Calculations on Cs2Mg2CuAgSe4 (C2/m) with HSE06 (remark: doubtful: the cell and its end members may not have kept one structure) yield a ΔE$_{mix}$ vs. Cmme CsMgCuSe$_2$ and Cmme CsMgAgSe$_2$ of -0.839 meV/atom.
Calculations on LuHgOS (Cmme) with HSE06 yield a V/N of 18.9 Å3/atom.
Calculations on beta-Si$_3$N$_4$ (-2.25% uniaxial strain along [11-20], other dimensions held) with r2SCANh yield a computed VBM–CBM gap of 5.67 eV. When unstrained Si3N4 (amorphous) is measured, the band gap is 5.0 eV (approximate value).
With PET-OMAD-S (machine-learned potential), we obtain for Tl2SBr2Cl4 (I4/mmm) a bulk elastic modulus of 20 GPa.